Calculated properties

Formula & Symmetry & System & Theory & Remark & Result \\
\hline
Mn2FePtPd2 & P4mm & on the lattice of Mn2FePtNi2 & mBEEF & - & net magnetic moment μ 2.04 μB per atom \\
Ca4SbSe2Cl & I4/mmm & - & HSE & - & calculated density 3.542 g/cc; mean nearest-neighbour distance 3.023 Å; a-axis lattice constant 6.049 Å; lattice parameter c 12.18 Å; mean bond length between the Sb site and its 6 nearest neighbours 3.024 Å \\
Cd4Se2STe & P1 & P1 order with 80% unlike pairs & r²SCAN & - & ΔEf -0.70 eV atom⁻¹ \\
In3GaS4 & Cm & +2% biaxial strain in the (100) plane & r2SCAN+D3(BJ) & - & largest In–ligand distance in the first coordination shell 2.773 Å; out-of-plane strain ε⊥ for the (100) orientation -1.458 % \\
AlAsSiS & P3m1 & - & optB88-vdW & - & hole effective mass (harmonic mean over directions) 0.541 m_e \\
CuNi5Sb2 & I4/mmm & - & rMS-RPBEl & doubtful: it includes the strain energy of another functional's geometry & ΔEf -0.12 eV atom⁻¹ \\
MgPd3Cu2 & P-3m1 & (10-10)-plane biaxial strain: +1.5% & AM05 & - & average DOS within approximately ±0.2 eV of the Fermi level 0.224 states/eV per atom \\
Al3N2As & Cmc21 & (001)-plane biaxial strain: +0.75% & r²SCAN & - & average electron effective mass 0.34 m_e \\
Rh3Zn2Sb & P-3m1 & -0.8% uniaxial strain along [11-20] & DFT-LDA & - & cell volume per atom 14.1 A^3/atom \\
Sc2Zn & I4/mmm & on the lattice of Sc2Ag & DFT-LDA & - & R(589 nm) 51.23 %; n at 589 nm 2.450; absorption index k at 589 nm 2.862; n at 193 nm 0.691; absorption index k at 193 nm 2.189 \\
SnTiSSe3 & Pm & - & r2SCAN+rVV10 & - & bulk modulus 32 GPa \\
RhIn2 & Fm-3m & - & PBEsol+DMFT & - & maximum long-time d-shell magnetic moment in the paramagnetic phase 0.032 μB; largest unscreened (instantaneous) d-shell local moment 1.109 μB; quasiparticle mass enhancement 1.057 \\